First-principles data

Crystal, System, Method, Remark, Result
reduced-density amorphous InGaZnO4 (ρ = 5.24 g cm⁻³), "In atom (bonded to 5 O; 3.51 Å from the defect) at interstitial H (charge -1; as H on metal; nearest metals Zn at 1.7 Å, Zn at 1.8 Å, Ga at 3.3 Å, In at 3.5 Å and In at 3.6 Å)", r2SCAN meta-GGA, "such values missed their lab check, which had only other elements; a learned potential made the glass; usually not the lowest form at this charge; includes a lasting rearrangement of the glass", ¹¹⁵In C_Q -197 MHz; η (EFG) 0.21
OH-terminated amorphous SiO2 (4.1 OH nm⁻²), "reaction O-[C4H12NSi]* + HfCl4 → O-HfCl3* + [C4H12NSi]Cl at a full inhibitor layer of bis(dimethylamino)dimethylsilane (bound by SiMe2(NMe2)2 + H* → SiC4H12N* + C2H7N; 2.1 per nm²), less one molecule per cell,, 1.45 nm² cell", r2SCAN+rVV10, one patch of a glass that a learned potential made; the reference layer relaxed to a lower form; the slab has a lower form, Bader charge of the reacting O atom at the transition state -1.53 e; Bader charge of the reacting Si atom at the transition state 2.86 e; Bader charge of the reacting Hf atom at the transition state 2.52 e; Bader charge of the reacting Cl atom at the transition state -0.68 e